Calculated properties

[r2SCAN+rVV10] AuSn2Te (R3m): reflectivity for light of wavelength 450 nm = 69 %, reflectivity for light of wavelength 550 nm = 73 %, reflectivity for light of wavelength 633 nm = 74 %, reflectivity for light of wavelength 650 nm = 74 %
[DFT-r2SCAN] La2Ni2Al3 (C2/m): reflectivity for light of wavelength 450 nm = 53 %, reflectivity for light of wavelength 550 nm = 54 %, reflectivity for light of wavelength 633 nm = 53 %, reflectivity for light of wavelength 650 nm = 53 %
[DFT-r2SCAN] Pt3AlB (R-3c): reflectivity for light of wavelength 450 nm = 50 %, reflectivity for light of wavelength 550 nm = 50 %, reflectivity for light of wavelength 633 nm = 50 %, reflectivity for light of wavelength 650 nm = 49 %
[DFT-r2SCAN] Ni3Ge4 (C2/m): reflectivity for light of wavelength 450 nm = 52 %, reflectivity for light of wavelength 550 nm = 55 %, reflectivity for light of wavelength 633 nm = 56 %, reflectivity for light of wavelength 650 nm = 56 %
[DFT-r2SCAN] MnFeNi6 (P4/mmm): reflectivity for light of wavelength 450 nm = 65 %, reflectivity for light of wavelength 550 nm = 63 %, reflectivity for light of wavelength 633 nm = 66 %, reflectivity for light of wavelength 650 nm = 66 %
[DFT-r2SCAN] CaMg2Cu9 (R-3m): reflectivity for light of wavelength 450 nm = 61 %, reflectivity for light of wavelength 550 nm = 69 %, reflectivity for light of wavelength 633 nm = 76 %, reflectivity for light of wavelength 650 nm = 78 %
[DFT-r2SCAN] Y3TeO7 (Cmcm): reflectivity for light of wavelength 450 nm = 16 %, reflectivity for light of wavelength 550 nm = 14 %, reflectivity for light of wavelength 633 nm = 13 %, reflectivity for light of wavelength 650 nm = 12 %
[DFT-r2SCAN] LaZn3Al (Cmme): reflectivity for light of wavelength 450 nm = 57 %, reflectivity for light of wavelength 550 nm = 53 %, reflectivity for light of wavelength 633 nm = 54 %, reflectivity for light of wavelength 650 nm = 54 %